Calculated properties

Mn2OCl2 in Fddd, no. 70; r2SCAN+U; net moment: 0.00 μB/atom
AgZn2GaO4 in I-42m, no. 121; r2SCAN; electron mass (in the ab plane): 0.20 m_e; electron mass (along c): 0.19 m_e
Cr2Ni13 in P-1; r2SCAN; states at the Fermi level per eV per atom of its element (Cr 3d): 1.16; states at the Fermi level per eV per atom of its element (Ni 3d): 1.07
C16H24N2NiO14S2 in P-1; HSE06; computed band gap: 2.15 eV
Tb4RhCd in F-43m; r2SCAN; permittivity at 633 nm (ε1): 2.1; permittivity at 633 nm (ε2): 19
Ca2CrTaO6 in P2_1/m, no. 11; HSE06; computed band gap: 3.99 eV
La2NiPt3Si4 in P-4m2; r2SCAN; mean interband ε2 from 800 to 2500 nm: 31
MgPd2Cu in I4/mmm, no. 139; r2SCAN; reflectance (450 nm): 54 %; reflectance (550 nm): 60 %; reflectance (633 nm): 64 %; reflectance (650 nm): 65 %
LaNi5As2 in Immm, no. 71; r2SCAN; shear modulus: 52.3 GPa; Young's modulus: 140 GPa; Poisson ratio: 0.34; density: 8.27 g/cm³; hydrostatic bulk modulus: 140 GPa; universal anisotropy index: 0.77
alpha-PbO2-type magnesium difluoride; r2SCAN; bulk modulus: 102 GPa; vs expt.: bulk modulus 69 GPa (α-PbO2 type)
ZrCo2SiC in Cmcm, no. 63; r2SCAN; nearest neighbours (Co–C): 1.77 Å; nearest neighbours (Co–Si): 2.27 Å; nearest neighbours (Zr–C): 2.44 Å
SrAg4In8 in I4/mmm, no. 139; r2SCAN; interband ε2 (0.5 eV): 104; interband ε2 (0.75 eV): 95; interband ε2 (1 eV): 86; interband ε2 (1.25 eV): 56; interband ε2 (1.5 eV): 37; interband ε2 (2 eV): 23